Simulation summary

| Formula | Space group | Case | Theory | Remark | Result | experiment |
|---|---|---|---|---|---|---|
| orthorhombic Cu2GeSe3 | Imm2 | (010) surface, 5.9 Å film | DFT-PBE | - | vacuum work function 4.90 eV | - |
| WGeSi | - | (100) film, about 8 Å thick, with Ta for the outermost Ge | DFT-PBEsol | - | average nearest-neighbour interatomic distance 2.589 Å; distance between the outermost atomic planes 6.834 Å; shortest interatomic distance between a substituted site and the remainder of the film 2.642 Å | - |
| palladium(II) selenide | No. 194 | (11-20)-oriented surface, 7.6 Å slab | PET-MAD-S 1.6 (machine-learned potential) | - | γ$_{surf}$ 0.51 J m⁻² | - |
| GaAl$_4$As$_5$ | No. 8 | - | PBEsol+D3(BJ) | - | theoretical smallest direct gap 1.568 eV | - |
| Cu$_2$Ga$_2$Se$_3$S | No. 139 | - | DFT (r2SCAN) | doubtful: the cell and its end members may not have kept one structure | mixing energy relative to CuGaSe$_2$ and CuGaS$_2$ in the P4/mmm structure 4.333 meV/atom | - |
| TiNbSi$_4$ | No. 38 | neutral Ti monovacancy, 30-atom simulation cell, with respect to the elemental phases | rev-vdW-DF2 | doubtful: it includes the strain energy of another functional's geometry | E$_f$ 1.87 eV | - |
| chalcopyrite silver gallium sulfide | - | - | DFT (LDA) | - | formation energy from the elements -0.58 eV/atom | formation enthalpy -302.8 kJ/mol (298 K, EMF) |
| NiAs-type chromium monotelluride | - | (10-10)-oriented surface, 14.0 Å slab | DFT (LDA) | - | N(E) within ~0.2 eV of E$_F$ 0.701 states/eV per atom; spin polarization around the Fermi energy 39.84 %; maximum atom-resolved spin moment 3.809 μB | - |
| zinc-blende InP | F-43m | - | GW (G0W0@PBE) | - | theoretical E$_g$ 1.12 eV | band gap 1.34 eV (zincblende, 300 K, direct) |
| TiSn$_2$S$_6$ | - | substitutional Hf on the Sn site in a sheet, 1 in every 6 substituted | DFT-PBE | doubtful: the cells may differ in a second way, such as a distortion that only some of them made, so their differences needn't come from the stated change | ionization potential 6.52 eV | - |
| SrZn$_2$N$_2$ | No. 164 | (11-20)-oriented surface, 3.6 Å slab | PBE+D3 | - | ionization potential 3.09 eV | - |
| WMoSi$_4$ | No. 123 | (110)-oriented surface, 4.5 Å slab | DFT-PBEsol | - | γ$_{surf}$ 2.42 J m⁻² | - |
| In$_2$GaP$_3$ | No. 44 | (010)-oriented surface, 6.1 Å slab | rSCAN | doubtful: it includes the strain energy of another functional's geometry | γ$_{surf}$ 0.82 J m⁻² | - |
| NaLiGa8 | C2/m | (010) surface, 4.2 Å film | DFT-PBEsol | - | vacuum work function 3.79 eV | - |
| rocksalt tantalum carbide | - | (110)-oriented surface, 9.4 Å slab | PET-MAD-S 1.6 (machine-learned potential) | - | γ$_{surf}$ 3.56 J m⁻² | TaC (phase not stated): mean surface energy 1.29 J/m² (1373 K) |
| ZrWN2 | P-6m2 | (11-20) surface, 5.5 Å film | SevenNet-l3i5 (machine-learned potential) | - | γ$_{surf}$ 0.63 J m⁻² | - |